GGA-PBEsol run on Ti3AlB (space group Pm-3m) finished: calculated band gap = 0.00 eV
r²SCAN run on orthorhombic ordered Hg0.5Zn0.5S (space group Pna21, #33), +2% biaxial strain in the (001) plane, other dimensions held (remark: without LO-TO splitting) finished: highest-frequency Γ mode without LO–TO splitting = 307 cm^-1
GGA-PBEsol run on rhombohedral Ti2Pt2GeC (space group R3m, #160) finished: lowest ω_opt(Γ) (< 0 if imaginary) = 60.40 cm^-1
r²SCAN run on cubic W6PtAl (space group Pm-3, #200) finished: formation energy from the elements = -0.06 eV atom⁻¹
WC run on hexagonal BaAgSn (space group P-6m2, #187) finished: DOS within ~0.2 eV of EF = 0.532 states/eV per atom, avg. Fermi velocity vF = 4.620 10⁵ m/s
HISS run on LaMg3 (space group P63/mmc) finished: calculated band gap = 0.00 eV; vs observed: LaMg3 (Fm-3m): band gap = 0 eV (a metal, no gap)
r²SCAN run on Hg3STe2 (space group C2) (remark: without LO-TO splitting) finished: highest-frequency Γ mode without LO–TO splitting = 317 cm^-1
r²SCAN run on rhombohedral ordered Sr1.75Ca0.25P (space group R3m, #160) finished: DOS within ~0.4 eV of EF = 0.449 states/eV per atom
LDA run on alpha-BeI2 finished: calculated band gap = 3.76 eV
HSE run on MgCd3S4 (space group R3m), -4.5% biaxial strain in the (10-10) plane finished: volume = 23.7 Å3/atom
GGA-PBEsol run on CdHg3Zn2Se6 (space group P3m1) finished: volume = 26.5 Å3/atom
GGA-PBEsol run on cubic HfRh3B (space group Pm-3m, #221) (remark: without LO-TO splitting) finished: highest-frequency Γ mode without LO–TO splitting = 589 cm^-1
PET-OMAD-S (machine-learned potential) run on hexagonal BaAu (space group P63/mmc, #194) finished: maximum zone-centre phonon frequency ω_max of the modelled cell = 113.7 cm^-1
GGA-PBEsol run on LiK2BiI6 (space group R3) finished: C33 = 16.43 GPa, C44 = 4.32 GPa, νH = 0.377, longitudinal sound speed in the polycrystalline material = 2.126 km s⁻¹, transverse elastic wave velocity in the polycrystal = 0.944 km s⁻¹, ΘD (elastic) = 92.73 K
GGA-PBEsol run on tetragonal LaAuOS (space group P4/nmm, #129) finished: hole conductivity effective mass (directional harmonic mean) = 0.392 m_0
TPSS run on cubic Cu6SnSb (space group Fm-3m, #225) finished: DOS within ~0.2 eV of EF = 0.264 states/eV per atom